Ca6RhPt (space group P-31c, #163), neutral Pt antisite on the Rh site (Pt_Rh), 32-site supercell, all Δμ = 0 relative to the elemental phases by DFT-r2SCAN → formation energy E_f -1.32 eV
HfZrAg (space group P4/nmm, #129), neutral Hf monovacancy (V_Hf), 24-site supercell, all Δμ = 0 relative to the elemental phases by DFT-r2SCAN → formation energy E_f 2.83 eV
Sr2Rh4BiSb3 (space group C222, #21), neutral Sr monovacancy (V_Sr), 30-site supercell, all Δμ = 0 relative to the elemental phases by DFT-HSE06 (remark: doubtful: it includes the strain energy of another functional's geometry) → formation energy E_f 3.58 eV
Zr3SiO8 (space group I-42m, #121), neutral Zr monovacancy (V_Zr) (4-fold site), 24-site supercell, all Δμ = 0 relative to the elemental phases by MACE-MPA-0 (machine-learned potential) → formation energy E_f 14.65 eV
Ba2SrAg6 (space group P-31m, #162), neutral Sr antisite on the Ba site (Sr_Ba), 27-site supercell, all Δμ = 0 relative to the elemental phases by TM (remark: doubtful: it includes the strain energy of another functional's geometry) → formation energy E_f 0.08 eV
PtNiF2 (space group R-3m, #166), neutral F self-interstitial (F_i), 36-site supercell, all Δμ = 0 relative to the elemental phases by DFT-r2SCAN (remark: doubtful) → formation energy E_f -1.89 eV
W3MoS6Se2 (space group P-6m2, #187), neutral S monovacancy (V_S) (site 3 of 3), 36-site supercell, all Δμ = 0 relative to the elemental phases by rVV10 → formation energy E_f 3.09 eV
Ga3BN2P2 (space group P3m1), neutral N vacancy (next to 4 Ga), 32-atom cell, from the pure elements by DFT-HSE06 (remark: doubtful: it includes the strain energy of another functional's geometry) → formation energy E_f 2.51 eV
Ti3VSi2Ge2 (space group Pmmm), neutral Si vacancy, 32-atom cell, from the pure elements by PET-OMat-S (machine-learned potential) → formation energy E_f 1.59 eV
InGa7Te3Se5 (space group P3m1), neutral Te-on-Se antisite (site 1 of 5), 48-atom cell, from the pure elements by PET-OMAD-S+D3(BJ) (machine-learned potential) → formation energy E_f 0.45 eV
NbRuCoNi (space group Pmmm), neutral Nb vacancy, 32-atom cell, from the pure elements by SevenNet-l3i5 (machine-learned potential) → formation energy E_f 2.27 eV
AsNbO4 (space group Pc, #7), neutral O monovacancy (V_O) (site 2 of 4), 24-site supercell, all Δμ = 0 relative to the elemental phases by MS-PBEl (remark: doubtful: it includes the strain energy of another functional's geometry) → formation energy E_f 4.20 eV
CaRu2C2 (space group I4/mmm, #139), neutral Ca antisite on the Ru site (Ca_Ru), 25-site supercell, all Δμ = 0 relative to the elemental phases by DFT-HSE06 (remark: doubtful: it includes the strain energy of another functional's geometry) → formation energy E_f 2.01 eV
CdZnGeO4 (space group Cmcm, #63), neutral Zn antisite on the Cd site (Zn_Cd), 28-site supercell, all Δμ = 0 relative to the elemental phases by MACE-MPA-0+D3(BJ) (machine-learned potential) → formation energy E_f -0.13 eV
WMo8Pt3 (space group P2/m, #10), neutral Pt monovacancy (V_Pt) (next to 10 Mo and 2 W), 24-site supercell, all Δμ = 0 relative to the elemental phases by DFT-PBEsol → formation energy E_f 4.31 eV
Y2SSeH2 (space group P-3m1), neutral S-on-Se antisite, 54-atom cell, from the pure elements by DFT-HSE06 → formation energy E_f -0.28 eV